First-principles data

compound  symmetry  system  method  remark  result
ditungsten carbide  P$\bar{3}$1m  ruthenium interstitial ($\mathrm{Ru_{i}}$)  PBEsol on r2SCAN geometries  not checked against measurements  Ru defect formation energy (reference: elemental bulk Ru) 5.04 eV
isolated neutral Sc–Zr atom pair  -  lowest electronic state found, head-on collision, by centre-of-mass energy  scalar-relativistic Hartree-Fock  not checked against measurements  internuclear separation at closest approach for E = 3 eV 2.023 angstrom; internuclear separation at closest approach for E = 10 eV 1.645 angstrom; internuclear separation at closest approach for E = 30 eV 1.361 angstrom; internuclear separation at closest approach for E = 100 eV 1.063 angstrom; internuclear separation at closest approach for E = 300 eV 0.815 angstrom; internuclear separation at closest approach for E = 1000 eV 0.570 angstrom
amorphous In-Zn oxide (In:Zn = 1:5)  -  Zn atom (bonded to 3 O; to 4 O without the defect; 3.43 Å from the defect) at an O vacancy holding one H (charge -1; as H on metal; the missing O was bonded to 4 Zn; nearest metals Zn at 1.8 Å, Zn at 1.9 Å, Zn at 2.2 Å, Zn at 2.8 Å and Zn at 3.4 Å)  LAK on r2SCAN geometries  such values missed their lab check; a learned potential made the glass; it may ionize in a larger cell; metals trap two of the electrons, and in HSE06 such forms are almost never as stable as charge +1; the sign means little, as η is near 1  C_Q(⁶⁷Zn) 17.0 MHz
HfSiO4  I41/amd  P on Si's site next to interstitial H, in its lowest form at each charge  HSE06  not checked against measurements  formation enthalpy change ΔH$_f$ of the defect (q = -2, E$_F$ = E$_{VBM}$) at -1.5% hydrostatic volumetric strain 148 meV; formation enthalpy change ΔH$_f$ of the defect (q = -2, E$_F$ = E$_{VBM}$) at +1.5% hydrostatic volumetric strain -169 meV; change in defect formation energy at -2% biaxial strain in the (001) plane for charge state -2, with the Fermi level at the VBM -25 meV; change in defect formation energy at +2% biaxial strain in the (001) plane for charge state -2, with the Fermi level at the VBM -61 meV; strain-induced shift in formation energy for the lowest-energy defect orientation, uniaxial stress along [100], -1% strain, q = -2, E$_F$ = E$_{VBM}$ -15 meV; strain-induced shift in formation energy for the lowest-energy defect orientation, uniaxial stress along [100], +1% strain, q = -2, E$_F$ = E$_{VBM}$ -26 meV
an isolated pair of neutral K and Mo atoms  -  lowest electronic state found, spin-unrestricted  scalar-relativistic r2SCAN  -  number of unpaired electrons (n$_α$ − n$_β$) at r = 1.2 Å 3; number of unpaired electrons (n$_α$ − n$_β$) at r = 1.3 Å 3; number of unpaired electrons (n$_α$ − n$_β$) at r = 1.4 Å 3; number of unpaired electrons (n$_α$ − n$_β$) at r = 1.5 Å 3; number of unpaired electrons (n$_α$ − n$_β$) at r = 1.6 Å 3; number of unpaired electrons (n$_α$ − n$_β$) at r = 1.8 Å 5
HfO$_2$ (amorphous, bare surface)  -  butanethiol adsorbed, 1.19 nm² cell  transition-state theory on rev-vdW-DF2//r2SCAN+rVV10  this method missed its lab check on desorption; one patch of a glass that a learned potential made  E$_a$(molecular desorption, 250 °C) in the Arrhenius rate law 1.38 eV; base-10 logarithm of the rate constant for desorption of the intact molecule in s⁻¹ at 150 °C 1.8; base-10 logarithm of the rate constant for desorption of the intact molecule in s⁻¹ at 250 °C 5.0; base-10 logarithm of the rate constant for desorption of the intact molecule in s⁻¹ at 350 °C 7.1; base-10 logarithm of the rate constant for desorption of the intact molecule in s⁻¹ at 450 °C 8.6
surface reaction cyclo[C(CH$_2$CH$_3$)(SiI$_2$)CHCHCHCH](ads) → EtCp(ads) + SiI$_2$(ads) on Si-terminated IrSi(011) (b < a < c setting)  -  -  harmonic transition-state theory on rev-vdW-DF2  this method missed its lab check on barriers; a lower path, on which other bonds change too, may exist  log10 of the rate constant of the forward reaction in s⁻¹ at 200 °C 3.5; log10 of the rate constant of the forward reaction in s⁻¹ at 300 °C 5.3; log10 of the rate constant of the forward reaction in s⁻¹ at 400 °C 6.6; log10(k$_{rev}$/s⁻¹) at 300 °C, per site at unit coverages 5.3
scandium trialuminide  -  open ledge with line direction [11$\bar{2}$] on the (111)-oriented surface, L12 structure, unreconstructed, one layer high, from the vicinal (243) surface with terraces 8.6 Å wide, lowest-energy edge termination in PBEsol at midway chemical potentials, whose least coordinated atom is Sc with 6 neighbours, with 0.33 more Sc atoms per period than the crystal and its terraces would have, for the Sc atom with 6 neighbours within 3.46 Å  PBEsol  -  atomic shift from the bulk-truncated position perpendicular to the vicinal plane (positive toward the vacuum) -0.06 angstrom; mean bond strain with respect to the bulk crystal -1.3 %; occupied d-band center relative to the Fermi level -1.20 eV
amorphous mixed oxide of indium, gallium and zinc in the atomic proportions 1:3:2  -  Ga atom (bonded to 4 O; 3.37 Å from the defect) at an O vacancy holding two H (charge +2; as one H on metal and a hydroxyl; the missing O was bonded to 2 Ga and 1 Zn; nearest metals Ga at 1.9 Å, Ga at 2.0 Å, Zn at 2.9 Å, Ga at 3.3 Å and Ga at 3.3 Å)  HSE06 on r2SCAN geometries  such values missed their lab check; a learned potential made the glass  quadrupole interaction constant C_Q of the ⁷¹Ga nucleus -13.6 MHz
amorphous mixed oxide of indium, gallium and zinc in the atomic proportions 2:3:1  -  O vacancy (charge +1; the missing O was bonded to 3 In; nearest metals In at 2.0 Å, In at 2.1 Å, In at 2.5 Å, Zn at 3.4 Å and Ga at 3.5 Å)  HSE06  not checked against measurements; a learned potential made the glass  ΔE vs. the mean of the q+1 and q−1 charge states (state q never stable if ΔE > 0) 0.77 eV
wurtzite ZnO  P63mc  N on O's site next to N on O's site, charge -1, spin 1/2, about Cs symmetry, nucleus: Zn with 1 N at 1.93 Å and 3 O at 2.00 to 2.01 Å, 1.93 Å from the atom with the most spin, mean of 2 alike  HSE06  the isotropic part lacks core polarization  ⁶⁷Zn HFC tensor eigenvalue of least magnitude -14.7 MHz; middle ⁶⁷Zn A-tensor principal value (ordered by magnitude) -15.3 MHz; largest-magnitude principal value of the ⁶⁷Zn hyperfine tensor -18.4 MHz
Hf$_{0.5}$Zr$_{0.5}$O$_2$ (polar orthorhombic Pca2₁) doped with Al on 6.25% of the cation sublattice and charge-balanced by vacancies on 1.56% of O sites  -  (001) film at 0% biaxial strain, one quasi-random Hf15Zr15Al2O63 cell, lowest unconstrained path found for polarization reversal in 32 formula units  r2SCAN  not checked against measurements; the saddle is unconfirmed  ferroelectric switching barrier 20.7 meV per formula unit
bare TiN(100)  -  reaction [C4H9S]* + Mo(PhEt)2 → [C4H9S]Mo(PhEt)* + PhEt (Mo(PhEt)2 = bis(ethylbenzene)molybdenum) at a full inhibitor layer of butanethiol (bound by BuSH → C4H9S* + ½ H2; 5.6 per nm²), 1.78 nm² cell, gas at 10 Pa  transition-state theory on optB88-vdW//r2SCAN+rVV10  not checked against measurements; a structure isn't fully relaxed; from a constrained structure, not a true saddle; its electronic state is in doubt; the final products' energy is unknown; the reference layer relaxed to a lower form; with estimated vibrations  base-10 logarithm of the per-site net rate in s⁻¹ at 150 °C, assuming no competing reactions -66.7; base-10 logarithm of the per-site net rate in s⁻¹ at 250 °C, assuming no competing reactions -54.3; base-10 logarithm of the per-site net rate in s⁻¹ at 350 °C, assuming no competing reactions -45.8
decomposition PtI$_2$* → PtI* + I* over Si-terminated PtSi(011), indexed with b < a < c  -  -  RPBE//rev-vdW-DF2  -  activation energy from the adsorbed reactant 0.19 eV
the gas-phase dissociation NHMe → CH3 + NH  -  parent molecule: methylaminyl radical  ωB97M-V//ωB97X-D3(BJ)  not checked against measurements  bond strength (BDE, 0 K) 3.35 eV
hydroxylated α-Al2O3(0001), with 15.3 bridging OH per nm²  -  Ga atom (bonded to C, and to O of the surface) of intact adsorbed GaMe, coverage 0.73 per nm²  r2SCAN ΔSCF on r2SCAN+rVV10 geometries  its lab check passed, but had no case like this; its calibration, in a metal, may not carry over  Ga 2p3/2 XPS binding energy referred to the vacuum level of the surface before adsorption and calibrated to a single measured peak 1121.57 eV
isolated neutral As–Rb atom pair  -  lowest electronic state found, spin-unrestricted  scalar-relativistic r2SCAN  -  number of unpaired electrons (n$_α$ − n$_β$) at r = 0.3 Å 2; number of unpaired electrons (n$_α$ − n$_β$) at r = 0.35 Å 2; number of unpaired electrons (n$_α$ − n$_β$) at r = 0.4 Å 2; number of unpaired electrons (n$_α$ − n$_β$) at r = 0.45 Å 2; number of unpaired electrons (n$_α$ − n$_β$) at r = 0.5 Å 2; number of unpaired electrons (n$_α$ − n$_β$) at r = 0.6 Å 4
an O vacancy near the interface of orthorhombic Hf0.5Zr0.5O2(100) on amorphous SiO2  -  0.3 Å into the orthorhombic Hf0.5Zr0.5O2 from interface 1, at a site bonded to 1 Hf + 1 Si + 1 Zr  HSE06  one site in one model; this method missed its lab check  29Si isotropic hyperfine interaction at the main spin-bearing atom, charge state -1 14.1 MHz
gas-phase dissociative electron attachment e⁻ + Si(NH2)(NMe2)3 → Si(NMe2)3⁻ + NH2  -  -  ωB97M-V//ωB97X-D3(BJ)  not checked against measurements  thermochemical threshold at 0 K 3.70 eV
the Σ21 (111) twist grain boundary in fcc Ag  -  -  r2SCAN  -  largest cavity radius, center to nearest nucleus 2.08 angstrom
the reaction Al(CH3)3I* → Al(CH3)3* + I* on Mo(110)  -  -  r2SCAN+rVV10//rev-vdW-DF2  this method puts whole depositions too far uphill; an adsorbate has partly split; a pose with a barely broken bond is lower  ΔE$_r$ (each adsorbed species calculated separately) -1.36 eV
isolated neutral C–Br atom pair  -  lowest electronic state found, relative to the separate atoms  scalar-relativistic CCSD(T)  not checked against measurements  potential energy of interaction with the atoms 0.4 Å apart 876.2 eV; potential energy of interaction with the atoms 0.45 Å apart 630.0 eV; potential energy of interaction with the atoms 0.5 Å apart 464.0 eV; potential energy of interaction with the atoms 0.6 Å apart 268.8 eV; potential energy of interaction with the atoms 0.7 Å apart 166.1 eV; potential energy of interaction with the atoms 0.8 Å apart 104.1 eV
isolated MgO(110) slab of 10 cation planes built from the B1 (Fm-3m) phase  -  2×2 cell, with 2 × (O replaced by NH) on each face per 50 Å² cell  r2SCAN+rVV10  not checked against measurements  diagonal component of the surface stress tensor along the 5.92 Å cell edge (tension positive) -4.77 N/m; tension-positive surface stress at right angles to the cell's 5.92 Å side 4.74 N/m; magnitude of the surface shear stress along the 5.92 Å cell edge 0.00 N/m
amorphous form of Ga$_2$O$_3$  -  O atom (bonded to 3 Ga at 1.87 to 1.89 Å), defect-free, quenched sample 3  r2SCAN with semicore states  such values missed their lab check; a learned potential made the glass  NQCC C_Q for ¹⁷O 6.17 MHz